At the RPBE on r2SCAN+rVV10 geometries level, one Ir atom on free-standing nanoporous graphene with a F-terminated one-ring pore (6 C atoms removed, 6 rim atoms each bonded to one F) (remark: not checked against measurements; a trap on the path costs more to leave; the highest hop lies on one face, not in the crossing) shows an activation energy for penetration of the sheet from the site where it lands of 1.55 eV.
At the HSE06+rVV10 on r2SCAN+rVV10 geometries level, one Pd atom on free-standing pristine monolayer 1T-TiS2 (remark: not checked against measurements) shows an activation energy for penetration of the sheet from the site where it lands of 2.35 eV.
At the r2SCAN+rVV10 level, single Li atom on freestanding pristine monolayer 1H-WS2 (remark: not checked against measurements) shows an activation energy for penetration of the sheet from the site where it lands of 4.67 eV.
At the rev-vdW-DF2 on r2SCAN+rVV10 geometries level, one Rh atom on free-standing monolayer 1H-MoSe2 with two Se vacancies, one in each face and as close as they can be (remark: not checked against measurements; the saddle is unconfirmed; leaving the opening costs more) shows an activation energy for penetration of the sheet from the site where it lands of 1.36 eV.
According to HSE06+rVV10 on r2SCAN+rVV10 geometries, single Pd atom on freestanding 1H-MoSe2 monolayer with one Se vacancy in the top Se layer (remark: not checked against measurements) has an E_a for penetration of the sheet from above, from the landing site of 4.75 eV and an activation energy for passing through the sheet from below, starting from the landing site of 2.56 eV.
At the RPBE on r2SCAN+rVV10 geometries level, one Ag atom on a free-standing 1H-WS2 sheet with a WS3 vacancy complex cut from the top side, three S neighbours of the missing W being absent (remark: not checked against measurements; leaving the opening costs more) shows an E_a for penetration of the sheet from above, from the landing site of 0.50 eV and an activation energy for passing through the sheet from below, starting from the landing site of 0.46 eV.
At the HSE06+rVV10 on r2SCAN+rVV10 geometries level, Cr single atom on pristine InSe monolayer, free-standing (remark: not checked against measurements; the top is a crossing of two electronic states) shows an activation energy for penetration of the sheet from the site where it lands of 0.69 eV and a through-plane migration barrier across the sheet from the deepest site of 0.86 eV.
At the HSE06+rVV10 on r2SCAN+rVV10 geometries level, one Au adatom on free-standing monolayer 1T-PtSe2 with one Pt vacancy (remark: not checked against measurements; a trap on the path costs more to leave; leaving the opening costs more) shows an E_a for penetration of the sheet from above, from the landing site of 0.00 eV and an activation energy for passing through the sheet from below, starting from the landing site of 1.67 eV.
According to r2SCAN+rVV10, a single S atom on a pristine freestanding 1H-WS2 monolayer (remark: r2SCAN+rVV10 missed the one such barrier measured; bonds of the sheet break open; the guest pulls one of the sheet's atoms from its place; the atom probably desorbs more easily than it passes; changing places with one of the sheet's atoms may be far easier; changing places with one of the sheet's atoms is probably far easier) has a barrier to cross the sheet from the site where it first adsorbs of 5.93 eV.
At the r2SCAN+rVV10 level, one Ru adatom on free-standing monolayer 1H-MoS2 with a 21.8° pentagon/heptagon tilt grain boundary (Mo-Mo bonded) (remark: not checked against measurements; assumes that the spin changes freely; leaving the opening costs more) shows an activation energy for penetration of the sheet from the site where it lands of 1.18 eV.
At the r2SCAN+rVV10 level, one Mo atom on free-standing monolayer 1H-MoSe2 with a vacancy of one Mo and all its six Se neighbours (remark: not checked against measurements; the empty opening is metastable; leaving the opening costs more) shows an activation energy for penetration of the sheet from the site where it lands of 0.73 eV and a through-plane migration barrier across the sheet from the deepest site of 1.00 eV.
According to HSE06+rVV10 on r2SCAN+rVV10 geometries, one Sb atom on free-standing nanoporous graphene with a F-terminated one-ring pore (6 C atoms removed, 6 rim atoms each bonded to one F) (remark: not checked against measurements; a trap on the path costs more to leave; the highest hop lies on one face, not in the crossing; assumes that the spin changes freely) has an activation energy for penetration of the sheet from the site where it lands of 1.84 eV.
At the RPBE on r2SCAN+rVV10 geometries level, V single atom on pristine InSe monolayer, free-standing (remark: not checked against measurements; a trap on the path costs more to leave; the highest hop lies on one face, not in the crossing) shows an activation energy for penetration of the sheet from the site where it lands of 0.17 eV.
At the RPBE on r2SCAN+rVV10 geometries level, single Fe atom on freestanding 1H-WS2 monolayer with one S vacancy in the top S layer (remark: not checked against measurements) shows an E_a for penetration of the sheet from above, from the landing site of 4.20 eV and an activation energy for passing through the sheet from below, starting from the landing site of 2.45 eV.
At the rev-vdW-DF2 on r2SCAN+rVV10 geometries level, an isolated K atom on free-standing Stone-Wales-defected graphene (remark: not checked against measurements) shows an activation energy for penetration of the sheet from the site where it lands of 11.80 eV.
At the HSE06+rVV10 on r2SCAN+rVV10 geometries level, one Pt adatom on freestanding intact graphene with the in-plane lattice expanded by 6% biaxially (remark: not checked against measurements) shows an activation energy for penetration of the sheet from the site where it lands of 4.67 eV.